Calculated properties

## W3FeB3 (space group Cmcm, orthorhombic)
r2SCAN results
modulus of elasticity in shear: 202 GPa
elastic modulus: 505 GPa
transverse contraction ratio: 0.25
theoretical density: 14.7 g/cc
bulk modulus −V(∂P/∂V): 337 GPa
universal anisotropic index: 0.24

## Ru2Al (space group Cmcm, orthorhombic)
r2SCAN results
modulus of elasticity in shear: 141 GPa
elastic modulus: 358 GPa
transverse contraction ratio: 0.27
theoretical density: 9.47 g/cc
bulk modulus −V(∂P/∂V): 255 GPa
universal anisotropic index: 0.34

## Gd3BiO3 (space group C2/m, monoclinic)
r2SCAN results
modulus of elasticity in shear: 43.8 GPa
elastic modulus: 114 GPa
transverse contraction ratio: 0.30
theoretical density: 8.81 g/cc
bulk modulus −V(∂P/∂V): 96.1 GPa
universal anisotropic index: 0.16

## Ca2VO3(AsO4) (space group Cm, monoclinic)
r2SCAN results
modulus of elasticity in shear: 34.8 GPa
elastic modulus: 91.8 GPa
transverse contraction ratio: 0.32
theoretical density: 3.30 g/cc
bulk modulus −V(∂P/∂V): 81.8 GPa
universal anisotropic index: 1.5

## Ca2Pt4Al3Si (space group P-4m2, tetragonal)
r2SCAN results
modulus of elasticity in shear: 33.8 GPa
elastic modulus: 92.9 GPa
transverse contraction ratio: 0.37
theoretical density: 8.86 g/cc
bulk modulus −V(∂P/∂V): 123 GPa
universal anisotropic index: 0.76

## Li2CdGeS4 (space group Pmn21, orthorhombic)
r2SCAN results
modulus of elasticity in shear: 18.0 GPa
elastic modulus: 47.3 GPa
transverse contraction ratio: 0.31
theoretical density: 3.18 g/cc
bulk modulus −V(∂P/∂V): 41.8 GPa
universal anisotropic index: 0.25

## ZrMn4Al (space group F-43m)
r2SCAN results
modulus of elasticity in shear: 67.2 GPa
elastic modulus: 140 GPa
transverse contraction ratio: 0.04
theoretical density: 6.30 g/cc
bulk modulus −V(∂P/∂V): 51.0 GPa
universal anisotropic index: 0.20

## Sr3In2 (space group C2/c, monoclinic)
r2SCAN results
modulus of elasticity in shear: 13.3 GPa
elastic modulus: 34.2 GPa
transverse contraction ratio: 0.28
theoretical density: 4.42 g/cc
bulk modulus −V(∂P/∂V): 25.8 GPa
universal anisotropic index: 1.9

## beta-KCeF4
r²SCAN+U results
modulus of elasticity in shear: 28.1 GPa
elastic modulus: 73.1 GPa
transverse contraction ratio: 0.30
theoretical density: 4.56 g/cc
bulk modulus −V(∂P/∂V): 60.1 GPa
universal anisotropic index: 0.34

## SrRhIrAs2 (space group I-4m2, tetragonal)
r2SCAN results
modulus of elasticity in shear: 34.6 GPa
elastic modulus: 92.4 GPa
transverse contraction ratio: 0.34
theoretical density: 8.82 g/cc
bulk modulus −V(∂P/∂V): 87.6 GPa
universal anisotropic index: 2.9

## Zr5TiAl3 (space group P63/mcm, hexagonal)
r2SCAN results
modulus of elasticity in shear: 59.8 GPa
elastic modulus: 151 GPa
transverse contraction ratio: 0.26
theoretical density: 5.37 g/cc
bulk modulus −V(∂P/∂V): 106 GPa
universal anisotropic index: 0.16

## Ru2Rh9Pt (space group P4/mmm, tetragonal)
r2SCAN results
modulus of elasticity in shear: 167 GPa
elastic modulus: 420 GPa
transverse contraction ratio: 0.26
theoretical density: 13.3 g/cc
bulk modulus −V(∂P/∂V): 290 GPa
universal anisotropic index: 0.25